formula  symmetry  theory  Debye temperature from elastic constants [K]
AlWN2  P-3m1  DFT-PBEsol  700.9